Simulation summary

gas-phase oxidative addition Rh(EtCp)(CO) + H2O → RhH(EtCp)(OH)(CO); ωB97X-D3(BJ); reaction entropy at 298 K and 1 bar: -156.2 J/(mol K); zero-point contribution to the reaction enthalpy: 6.2 kJ/mol
reaction SiF3N(CH3)2* → SiF2N(CH3)2* + F* on Si-terminated ZrSi2(021) (axes c < a < b); harmonic transition-state theory on rev-vdW-DF2 (remark: this method missed its lab check on barriers); log10 of the forward rate constant in s⁻¹ (200 °C): 8.0; log10 of the forward rate constant in s⁻¹ (300 °C): 8.7; log10 of the forward rate constant in s⁻¹ (400 °C): 9.3; log10 of the backward rate constant in s⁻¹ (300 °C, per site at unit coverages): 2.7; log10 of the reaction probability per collision from the gas (300 °C): -3.9
a-In-Ga-O (cation ratio In:Ga = 1:1), O atom (bonded to 1 In and 2 Ga at 1.84 to 2.15 Å), defect-free, quenched sample 7; LAK on r²SCAN geometries (remark: such values missed their lab check; a learned potential made the glass); quadrupole coupling C_Q of ¹⁷O: 4.84 MHz
HfO2(-111) (monoclinic, fluorinated, F coverage 18.3 nm⁻²), C atom (bonded to 3 H and C; one of 6 alike) of intact adsorbed SiH2(NHtBu)2, coverage 0.76 per nm²; HSE06 ΔSCF on r²SCAN+rVV10 geometries (remark: not checked against measurements; the surface is metastable, as it has a lower form; a bond of the surface opens); core-level C 1s binding-energy shift (relative to C bonded to 3 H and C in gaseous SiH2(NHtBu)2): -0.17 eV
Co at the coincidence-site interface formed by joining Mo(110) to Ti(0001), substituting on the most compressed Mo site, one solute atom per 1.05 nm², matched at 15:14 surface cells, rotated by 0.4°, Ti strained by 1.4% and -0.6%; DFT (r2SCAN) (remark: not checked against measurements; an idealized interface, with no sites tried inside the Ti; the partner has distorted); segregation energy from a substitutional site in bulk Mo (negative if bound): 0.11 eV
amorphous In-Ga-Zn oxide (In:Ga:Zn = 10:1:1), O atom (bonded to 3 In and 1 Zn; 3.42 Å from the defect) at an O vacancy holding one H (charge -1; as H on metal; the missing O was bonded to 4 In; nearest metals In at 1.7 Å, In at 1.9 Å, In at 2.6 Å, In at 2.6 Å and In at 4.0 Å); LAK on r²SCAN geometries (remark: such values missed their lab check; a learned potential made the glass; it may ionize in a larger cell; metals trap two of the electrons, and in HSE06 such forms are almost never as stable as charge +1); quadrupole coupling C_Q of ¹⁷O: 2.61 MHz
Mg-Ta co-doped h-BN-like GaN (16.7% Mg, 8.33% Ta of cation sites), constrained to be planar, stress-free, one quasi-random Ga36Mg8Ta4N48 cell; r²SCAN+rVV10 (remark: the same calculation in HSE06 missed its lab check); calculated band gap (counting any defect levels): 1.59 eV
[CH3][N]1[Si]2[N]([CH3])[C]12[CH3]* → cyclo[C(CH3)(NCH3)N(CH3)Si]* on nickel (111); rev-vdW-DF2 (remark: this method missed its lab check; further bonds break past the saddle; the top lies below the separated reactants or products); activation barrier from the adsorbed reactant: 0.59 eV
AlAs, As monovacancy (V_As), net spin 0 μB at charge +1 and 1 μB at charge 0; r²SCAN + one-dimensional multiphonon theory with HSE06 coupling (remark: one charge is never the lowest (negative U); the carrier changes its orbital on the way; from an extrapolated curve; other routes probably dominate; such values missed their lab check badly, and real capture can be far faster); direct multiphonon capture cross-section at 300 K (electron capture at charge +1): 1.2e-17 cm²
the aqueous equilibrium [MoO(OH)3(H2O)] + NH2OH ⇌ [MoO(NH2OH)(OH)3(H2O)], ligand, in any protonation state: hydroxylamine; ωB97M-V/SMD//B3LYP-D4 with 12 explicit outer waters (remark: not checked against measurements, and ωB97M-V/SMD's mean absolute error on binding constants is 2.5 log units); log10 of the equilibrium constant at 25 °C: 4.2; standard Gibbs energy of reaction at 25 °C: -24.1 kJ/mol
In-Ga-Zn oxide (amorphous, 1:2:1 metal atomic ratio), Zn atom (with a share of the trapped electrons; neighbours O at 1.92, 2.07 and 2.34 Å; nearest metal In at 2.53 Å; 4.04 Å from the defect) at interstitial H (charge -1; as a hydroxyl; nearest metals Zn at 2.3 Å, Zn at 2.4 Å, Ga at 2.6 Å, Zn at 2.8 Å and Ga at 3.1 Å); LAK on r²SCAN geometries (remark: such values missed their lab check; a learned potential made the glass; metals trap two of the electrons, and in HSE06 such forms are almost never as stable as charge +1); quadrupole coupling C_Q of ⁶⁷Zn: 30.9 MHz; field-gradient asymmetry η: 0.85
a-In-Zn-O (cation ratio In:Zn = 2:1), O atom (bonded to 1 In and 2 Zn; 3.84 Å from the defect) at interstitial H (charge +1; as a hydroxyl; nearest metals In at 2.6 Å, In at 2.7 Å, In at 3.0 Å, In at 3.1 Å and In at 3.1 Å); HSE06 on r²SCAN geometries (remark: such values missed their lab check; a learned potential made the glass; includes a lasting rearrangement of the glass); quadrupole coupling C_Q of ¹⁷O: 1.89 MHz
reaction Al(EtCp)* → Al* + (EtCp)* on Al-terminated Ni2Al3(10-11); r²SCAN+rVV10//rev-vdW-DF2 (remark: this method puts whole depositions too far uphill); reaction energy (each species adsorbed separately): -0.74 eV
Al(CH3CH(CH2)CH3)2Cl adsorbed on Al/Cu-terminated θ-CuAl2(101); detailed balance with unit sticking on r²SCAN+rVV10//rev-vdW-DF2 (remark: the same calculation in rev-vdW-DF2 missed its lab check on binding energies); log10 of the desorption rate constant in s⁻¹ (200 °C): 0.3; log10 of the desorption rate constant in s⁻¹ (300 °C): 3.4; log10 of the desorption rate constant in s⁻¹ (400 °C): 5.5
Er-doped polar orthorhombic ZrO2 (Pca2₁) with Er on 6.25% of cation sites and charge-compensating vacancies on 1.56% of O sites, (111) film at 0% biaxial strain, one quasi-random Zr30Er2O63 cell, uniform polarization reversal through the tetragonal structure; r²SCAN+rVV10 (remark: 4f levels left out); volume per cation site (at the transition state): 34.17 Å³; calculated band gap (at the transition state): 4.09 eV
α-CaF2, diffusion of interstitial vanadium, path: the lowest for long-range travel, charge +2; hybrid DFT (HSE06) (remark: depends on the cell's size; the supercell may bias an open shell's anisotropy; not checked against measurements); lowest principal value of the saddle's elastic dipole less the ground state's orientation average (positive if it expands the crystal): -0.2 eV; middle principal value of the saddle's elastic dipole less the ground state's orientation average (positive if it expands the crystal): 5.2 eV; highest principal value of the saddle's elastic dipole less the ground state's orientation average (positive if it expands the crystal): 16.1 eV
In-Ga-Zn oxide (amorphous, 2:3:1 metal atomic ratio), O atom (bonded to 1 In and 2 Ga; 2.54 Å from the defect) at interstitial H (charge -1; as a hydroxyl; nearest metals Ga at 2.5 Å, In at 2.7 Å, Ga at 2.9 Å, In at 2.9 Å and Ga at 3.1 Å); LAK on r²SCAN geometries (remark: such values missed their lab check; a learned potential made the glass; metals trap two of the electrons, and in HSE06 such forms are almost never as stable as charge +1); quadrupole coupling C_Q of ¹⁷O: 3.91 MHz
cuprite (Cu2O), Cl–Zn defect pair (Cl_O–Zn_Cu), charge 0, atom: Zn with 1 O at 1.92 Å and 2 Cu at 2.36 to 2.37 Å, part of the defect; r²SCAN ΔSCF (remark: such values missed their lab check, which had only other elements); initial-state part of the Zn 2p shift (relative to Zn on Cu's site at charge +1): -1.09 eV
rhombohedral YOF (R-3m), interstitial Ag; r²SCAN with HSE06 band edges (remark: a lower state may be missing; less sure for a partly filled d or f shell; an unsure finite-size correction; the carriers may be the host's own; a charge may not be stable; the host's gap may be too narrow); transition level above valence band (+3/+2): 0.70 eV; transition level below conduction band (+3/+2): 5.94 eV
gaseous IrF(NH2), name: amidofluoroiridium; G0W0@ωB97X-D3(BJ)//ωB97X-D3(BJ) (remark: not checked against measurements; a ground state's spin is unsure); binding energy of occupied level 7 (counted from the highest, with levels of like energy grouped): 14.3 eV; binding energy of occupied level 8 (counted from the highest, with levels of like energy grouped): 15.0 eV; binding energy of occupied level 9 (counted from the highest, with levels of like energy grouped): 17.2 eV; binding energy of occupied level 10 (counted from the highest, with levels of like energy grouped): 18.1 eV; binding energy of occupied level 11 (counted from the highest, with levels of like energy grouped): 27.8 eV; binding energy of occupied level 12 (counted from the highest, with levels of like energy grouped): 35.4 eV
MoN (Pnma), dissolved Be, rich limits set by the pure elements or spontaneous vacancies, ignoring other compounds; RPBE on r²SCAN geometries (remark: not checked against measurements; the perfect host can distort, which makes this less sure; this route is in doubt); equilibrium activation energy of diffusion as an interstitial, from its most stable site (Mo-rich): 4.54 eV; equilibrium activation energy of diffusion as an interstitial, from its most stable site (N-rich): 4.98 eV
alpha-Al2O3, N–vacancy defect pair (N_O–V_O), net spin 1 μB at charge 0 and 0 μB at charge -1; r²SCAN + one-dimensional multiphonon theory with HSE06 coupling (remark: other routes probably dominate; such values missed their lab check badly, and real capture can be far faster); direct multiphonon capture cross-section at 300 K (hole capture at charge -1): 5.2e-23 cm²
rutile GeO2, Ni at the Ge position (Ni_Ge), charge -2, spin 1, about D2h symmetry, nucleus: Ge with 6 O at 1.80 to 1.93 Å, 3.43 Å from the atom with the most spin, mean of 4 alike; DD-PBE0 on HSE06 geometries (remark: the isotropic part lacks core polarization); isotropic ⁷³Ge hyperfine coupling a: -1.97 MHz; axial ⁷³Ge hyperfine coupling b (A∥ = a + 2b): -0.11 MHz
bixbyite-type Y2O3(111), hydroxylated, with a bridging OH density of 3.1 nm⁻², reaction OH* + N2H4 → NHNH2* + H2O (surface group's replacement), 1.94 nm² cell; HSE06-D3(BJ)//r²SCAN+rVV10 (remark: not checked against measurements; a higher saddle may lie on the way; the saddle covers only part of the step; the saddle may be that of another motion); activation barrier (from the adsorbed state): 0.87 eV; transition-state energy (relative to the separated reactants): -0.43 eV; reverse barrier (from an intermediate): 0.47 eV; overall barrier (largest rise from any state to a later one, desorption included): 1.58 eV